At the GFN1-xTB (tight binding) level, SiGe [Imm2] (+1% biaxial strain in the (010) plane) shows a volume of 23.5 Å³ per atom. At the DFT (PBE) level, Pb2SnNb3O9 [P4/mmm] shows a density of states within about 0.4 eV of the Fermi level of 0.345 states/eV per atom. According to DFT-LDA, YZn5 [P6/mmm] has a density of states within about 0.2 eV of the Fermi level of 0.309 states/eV per atom. According to r2SCAN+D4, Ga5PAs4 [Cm] has a hole mass (harmonic mean over directions) of 0.143 m_e. According to DFT (PBEsol), CNTi2 [P4/mmm, tetragonal] (at 2 GPa) has a lowest optical phonon at the zone centre (negative if imaginary) of 299.4 cm⁻¹. At the PET-OMat-S (machine-learned potential) level, CuIn2Sn [P4/mmm, tetragonal] shows a volume of 22.7 Å³ per atom. According to WC, a nanosheet of CrSBr (chromium sulfide bromide) has a net magnetic moment of 1.00 μB per atom. At the PET-OMat-S (machine-learned potential) level, MnPt6Ni5 [P4/mmm] (+2% biaxial strain in the (001) plane) shows an energy relative to the unstrained cell of 7.651 meV/atom and a mean in-plane stress, positive in tension of 1.279 GPa. According to DFT (PBEsol), Hf2ZrTiO8 [Pm] (-0.8% biaxial strain in the (001) plane) has a lattice constant a of 5.281 Å, a lattice constant b of 3.366 Å, a lattice constant c of 7.615 Å, a density of 7.899 g/cm³, a mean distance to the nearest neighbour of 2.020 Å and a shortest distance from O to its first shell of neighbours of 1.951 Å. According to PBE+D3(BJ), InGaS2 [R3m] has a mean electron effective mass of 0.16 electron masses. According to r2SCAN meta-GGA, GePd2Sn [Pmn21, orthorhombic] (-1% uniaxial strain along [100]) has a lattice constant a of 3.593 Å, a lattice constant b of 6.189 Å, a lattice constant c of 6.388 Å, a density of 9.450 g/cm³, a mean distance to the nearest neighbour of 2.580 Å and a shortest distance from Sn to its first shell of neighbours of 2.682 Å. According to MACE-MPA-0 (machine-learned potential), O6Pb2SnTi [P4mm, tetragonal] has a lowest optical phonon at the zone centre (negative if imaginary) of 26.02 cm⁻¹. According to PBE0, rock salt calcium sulfide (+1.5% biaxial strain in the (001) plane) has a calculated smallest direct gap of 5.058 eV. When unstrained CaS (NaCl type, Fm-3m) is measured, the smallest direct gap is 5.34 eV (single crystal, 2 K, direct gap at X point). At the DFT (PBEsol) level, AgAu2Sn [P-6m2, hexagonal] shows a resistivity times mean free path, ρλ (along c) of 9.677 10⁻¹⁶ Ω m². At the DFT (PBEsol) level, rock salt zinc oxide (-0.8% biaxial strain in the (001) plane) shows a mean electron effective mass of 0.18 electron masses. Measurements on unstrained ZnO (phase not stated) find an electron mass of 0.275 m_e (6 K, cyclotron resonance). According to r2SCAN meta-GGA, NbO6Sr2Zr [P4/mmm, tetragonal] has a density of states within about 0.2 eV of the Fermi level of 0.250 states/eV per atom. At the DFT (PBE) level, CGePb2 [P3m1, trigonal] (remark: doubtful: the result may have an error that comes from the set-up or the analysis) shows a mean distance from the Pb site to its first shell of neighbours of 2.527 Å. At the PW91 level, AuCu4Ga4Ni [P4mm, tetragonal] shows a volume of 14.2 Å³ per atom. At the DFT (PBE) level, a sheet of LaBr2 (+2% biaxial strain in its plane) shows a density of states within about 0.2 eV of the Fermi level of 1.566 states/eV per atom, an energy relative to the unstrained cell of 4.615 meV/atom and a mean in-plane stress, positive in tension of 0.703 N/m. According to DFT (PBE), B12HgLi [P6/mmm, hexagonal] (on the lattice of LiHgC12) has a mean distance from the B site to its 3 nearest neighbours of 1.432 Å. According to DFT-LDA, rock salt zinc telluride [Fm-3m, cubic] has a bulk modulus of 69 GPa. When ZnTe (cubic ZnS type, F-43m) is measured, the bulk modulus is 51 GPa (mean cation polyhedral modulus, equals crystal's by symmetry). At the PBE+D3(BJ) level, AuBa2Cl8Sc [P4mm, tetragonal] (remark: doubtful) shows a density of states within about 0.4 eV of the Fermi level of 0.198 states/eV per atom. At the DFT (PBEsol) level, Ag5NiSn2 [Pmm2, orthorhombic] (+2.25% shear strain between [001] and [010]) shows a mean distance to the nearest neighbour of 2.795 Å, a shortest distance from Ag to its first shell of neighbours of 2.793 Å and a longest distance from Ag to its first shell of neighbours of 3.075 Å. At the DFT (PBEsol) level, Fe6MnPt [P4/mmm, tetragonal] (-0.5% uniaxial strain along [110]) shows a density of states within about 0.2 eV of the Fermi level of 1.091 states/eV per atom, a spin polarisation near the Fermi level of 17.11 %, a largest spin moment on one atom of 2.397 μB, an energy relative to the unstrained cell of 0.190 meV/atom and a uniaxial stress, positive in tension of -0.785 GPa.